Computed values

We ran DFT-r2SCAN on monoclinic Ag3Au8 (C2/m) and found that its volume is 17 Å³/atom.
When unstrained CrS (monoclinic, C2/c) is measured, the ordered moment is 3.4 μB (for Cr, neutron diffraction). When CrS (P63/mmc) (+2.4% biaxial strain in the (0001) plane) is calculated with BEEF-vdW, the density of states within about 0.2 eV of the Fermi level is 1.036 states/eV per atom, the mean Fermi velocity is 2.425 10⁵ m/s, the largest spin moment on one atom is 3.017 μB, the magnetocrystalline anisotropy (positive for an easy axis) is -0.008 meV/atom, the magnetocrystalline anisotropy per volume (positive for an easy axis) is -0.088 MJ/m³ and the orbital moment of the most magnetic element is -0.021 μB.
We ran DFT-r2SCAN on Re2S2TeSe (Imm2) and found that its formation energy is -0.5 eV/atom.
We ran DFT-r2SCAN on cubic ordered FeAl1.5Ga0.5 (Fd-3m) (using the Fe2Al3Si cell parameters) and found that its mean distance to the nearest neighbour is 2.393 Å and its mean distance from the Ga site to its 12 nearest neighbours is 2.515 Å.
When orthorhombic Cd3GeS3Te (Amm2) (-1.5% (001) biaxial strain) is calculated with DFT-r2SCAN, the calculated smallest direct gap is 1.679 eV.
We ran MACE-MPA-0 (machine-learned potential) on rhombohedral AlSrB2O6 (R-3) and found that its elastic constant C44 is 26.25 GPa, its Poisson's ratio (Hill average) is 0.331, its longitudinal speed of sound in a polycrystal is 6.591 km/s, its transverse speed of sound in a polycrystal is 3.314 km/s and its elastic Debye temperature is 490.7 K.
We ran DFT-r2SCAN on rhombohedral Pb7S3SeTe3 (R3m) and found that its formation energy is -0.6 eV/atom.
When monoclinic ordered Ga2S0.5Se2.5 (C2/m) is calculated with PET-OMAD-S (machine-learned potential), the formation energy is -0.4 eV/atom.
When rhombohedral AlScY2O6 (R-3) is calculated with QSGW, the onset of strong absorption (10 per μm) is 8.256 eV, the reflectance at 589 nm is 9.419 %, the refractive index at 589 nm is 1.886, the extinction coefficient at 589 nm is 0.000, the refractive index at 193 nm is 2.141 and the extinction coefficient at 193 nm is 0.000.
When WOBrCl3 (P1) is calculated with rev-vdW-DF2 (remark: doubtful), the hole mass (harmonic mean over directions) is 1.579 m_e.
When rhombohedral Ni2Co3 (R-3m) is calculated with DFT-PBEsol, the volume is 10 Å³/atom.
We ran PET-OMAD-S (machine-learned potential) on monoclinic LuYH2O2S2 (Pm) and found that its volume is 15 Å³/atom.
We ran DFT-PBEsol on monoclinic TiWSr2O6 (C2/m) and found that its elastic Debye temperature is 541.0 K.
When rhombohedral Rb3TeO3F3 (R3) is calculated with SevenNet-l3i5 (machine-learned potential), the lowest optical phonon at the zone centre (negative if imaginary) is 40.30 cm⁻¹.
We ran DFT-PBEsol on tetragonal AlSc6N7 (I4/mmm) (3 GPa) and found that its density of states within about 0.4 eV of the Fermi level is 0.035 states/eV per atom.
When tetragonal Ni5Rh3 (I-4m2) is calculated with HSE12s (remark: doubtful: the cell isn't fully relaxed), the density of states within about 0.2 eV of the Fermi level is 0.317 states/eV per atom, the spin polarisation near the Fermi level is -56.49 % and the largest spin moment on one atom is 1.381 μB.
When tetragonal WHfO4 (P4/nmm) (+1% (001) biaxial strain) is calculated with DFT-PBEsol, the density of states within about 0.4 eV of the Fermi level is 0.669 states/eV per atom, the energy relative to the unstrained cell is 3.792 meV/atom and the mean in-plane stress, positive in tension is 6.573 GPa.
When tetragonal OsKCsO4 (I-4) (using the CsRbOsO4 cell parameters) is calculated with SOGGA11-X, the calculated smallest direct gap is 4.578 eV.
When orthorhombic ordered Mg0.25Cd0.75Se0.75Te0.25 (Pmm2) is calculated with DFT-r2SCAN, the density of states within about 0.2 eV of the Fermi level is 0.101 states/eV per atom.
When Pt2ZnIn2 (P-3m1) (at 8 GPa) is calculated with DFT-PBEsol, the volume is 17 Å³/atom.
When HfZrSi2C4 (P3m1) is calculated with DFT (LDA), the hole mass (harmonic mean over directions) is 0.742 m_e.
We ran DFT-HSE06 on UCo4Pb (F-43m) and found that its formation energy is 0.5 eV/atom.
When tetragonal PtCr2WC (P4/mmm) is calculated with WC, the calculated band gap is 0.0 eV.
When trigonal TiMgF6 (P-31c) (+3% axial strain in the [0001] direction) is calculated with DFT-HSE06, the volume is 13 Å³/atom.